Computed values

With GGA-PBEsol, we obtain for LaOs2Si2 (I4/mmm) an out-of-plane (c-axis) ρλ product of 9.081 10⁻¹⁶ Ω m². Calculations on Ti2Mo2GeSi (P4mm) with GGA-PBEsol yield an out-of-plane (c-axis) ρλ product of 18.98 10⁻¹⁶ Ω m². Calculations on Au4Sc (#87) with GGA-PBEsol yield an out-of-plane (c-axis) ρλ product of 16.24 10⁻¹⁶ Ω m². Calculations on AuCd5 (#189) (on the lattice of AuAg5) with r²SCAN yield an out-of-plane (c-axis) ρλ product of 9.082 10⁻¹⁶ Ω m². With r²SCAN, we obtain for Ta4ON (#119) an out-of-plane (c-axis) ρλ product of 13.09 10⁻¹⁶ Ω m². With vdW-DF2, we obtain for Ni2Sn3 (#164) an out-of-plane (c-axis) ρλ product of 9.952 10⁻¹⁶ Ω m². With r²SCAN, we obtain for CdAg5 (#123) an out-of-plane (c-axis) ρλ product of 9.849 10⁻¹⁶ Ω m². With r²SCAN, we obtain for Pd2AgSn2 (#156) an out-of-plane (c-axis) ρλ product of 23.19 10⁻¹⁶ Ω m². With r²SCAN, we obtain for RuRh2Ga3 (P4/mmm) an out-of-plane (c-axis) ρλ product of 17.46 10⁻¹⁶ Ω m². Calculations on Mg4AuAl (I422) with GGA-PBEsol yield an out-of-plane (c-axis) ρλ product of 10.61 10⁻¹⁶ Ω m². Calculations on Sc2RuPd (#123) with r²SCAN yield an out-of-plane (c-axis) ρλ product of 16.11 10⁻¹⁶ Ω m². Calculations on Ti5Cu (#123) with r²SCAN yield an out-of-plane (c-axis) ρλ product of 14.87 10⁻¹⁶ Ω m². With GGA-PBEsol, we obtain for Nb2PtAu (#123) an out-of-plane (c-axis) ρλ product of 11.90 10⁻¹⁶ Ω m², a νH of 0.315, a speed of sound (longitudinal, polycrystalline) of 4.931 km/s, a transverse acoustic velocity vT in polycrystalline form of 2.565 km/s and a ΘD (elastic) of 336.7 K. With AM05, we obtain for AgCuAl2 (R3m) an out-of-plane (c-axis) ρλ product of 11.28 10⁻¹⁶ Ω m². Calculations on Sc3AuIn2 (#123) with GGA-PBEsol yield an out-of-plane (c-axis) ρλ product of 12.54 10⁻¹⁶ Ω m². Calculations on Li2In (#139) (on the lattice of Mg2In) with r²SCAN yield an out-of-plane (c-axis) ρλ product of 18.15 10⁻¹⁶ Ω m².